First-principles data

Compound & Symmetry & Case & Theory & Remark & Result \\
\hline
gamma-GaSe & R3m & Ru substituting for Ga (site 2 of 2), 1 in 14 & r2SCAN+D3(BJ) & - & total spin moment per cell 1 Bohr magnetons; largest local magnetic moment (spin contribution) 0.628 Bohr magnetons \\
WMo3Se6Te2 & Imm2 & neutral W-on-Se antisite (site 1 of 3), 24-atom cell & PBE0 & - & total spin moment per cell 2 Bohr magnetons; largest local magnetic moment (spin contribution) 1.329 Bohr magnetons \\
VSe (vanadium(II) selenide) & Cmcm & vanadium-site hafnium, substituted fraction x = 1/16 & DFT (r2SCAN) & - & total spin moment per cell 1 Bohr magnetons; largest local magnetic moment (spin contribution) 2.540 Bohr magnetons \\
scandium silver chromium oxide ScAgCr2O8 & I-4m2 & neutral oxygen monovacancy (2-fold site), 36-atom supercell & DFT (r2SCAN) & - & total spin moment per cell 2 Bohr magnetons; largest local magnetic moment (spin contribution) 1.039 Bohr magnetons \\
TiP2S6 & R3 & neutral Ti vacancy, 36-atom cell & r2SCAN+D3(BJ)-ATM & - & total spin moment per cell 4 Bohr magnetons; largest local magnetic moment (spin contribution) 0.284 Bohr magnetons \\
AgCNS & Pnnm & nitrogen-site germanium, substituted fraction x = 1/8 & r2SCAN+D3(BJ) & - & total spin moment per cell 1 Bohr magnetons; largest local magnetic moment (spin contribution) 0.167 Bohr magnetons \\
intermetallic V2Pt9Au & P4/mmm & neutral platinum monovacancy (site 3 of 4), 24-atom supercell & DFT (r2SCAN) & doubtful & total spin moment per cell 1.929 Bohr magnetons \\
pseudo-hollandite Cr5S8Tl & - & neutral sulfur monovacancy (site 2 of 4), 28-atom supercell & r2SCAN+rVV10 & not the ground state & total spin moment per cell 32 Bohr magnetons; largest local magnetic moment (spin contribution) 3.312 Bohr magnetons \\
wurtzite MgTe & P63mc & As substituting for Mg, 1 in 18 & DFT (r2SCAN) & - & total spin moment per cell 1 Bohr magnetons; largest local magnetic moment (spin contribution) 0.478 Bohr magnetons \\
α-copper(II) orthovanadate & P-1 & copper-site manganese (4-fold site), substituted fraction x = 1/6 & vdW-DF-C09 & - & total spin moment per cell 2 Bohr magnetons; largest local magnetic moment (spin contribution) 3.508 Bohr magnetons \\
cuprite (dicopper oxide) & - & copper-site ruthenium, substituted fraction x = 1/16 & r2SCAN+rVV10 & - & total spin moment per cell 3 Bohr magnetons; largest local magnetic moment (spin contribution) 1.895 Bohr magnetons \\
thallium aluminum fluoride Tl2AlF5 & Cmcm & thallium-site cadmium, substituted fraction x = 1/8 & r2SCAN+rVV10 & - & total spin moment per cell 1 Bohr magnetons; largest local magnetic moment (spin contribution) 0.235 Bohr magnetons \\
scheelite-type scandium orthovanadate & I4_1/a & vanadium-site lead, 25% Pb doping & AM05 & - & total spin moment per cell 1 Bohr magnetons; largest local magnetic moment (spin contribution) 0.152 Bohr magnetons \\
cadmium mercury zinc selenide Cd4HgZn3Se8 & P3m1 & selenium-site arsenic (site 4 of 8), substituted fraction x = 1/24 & r2SCAN+D3(BJ)-ATM & doubtful & total spin moment per cell 0.400 Bohr magnetons; largest local magnetic moment (spin contribution) 0.108 Bohr magnetons \\
F5H2K2OV & C2/c & vanadium-site manganese, substituted fraction x = 1/4 & DFT-PBEsol & - & total spin moment per cell 10 Bohr magnetons; largest local magnetic moment (spin contribution) 3.767 Bohr magnetons \\
CaMnF5 & C2/c & Cd substituting for Ca, 1 in 4 & DFT (r2SCAN) & not the ground state & total spin moment per cell 16 Bohr magnetons; largest local magnetic moment (spin contribution) 3.411 Bohr magnetons \\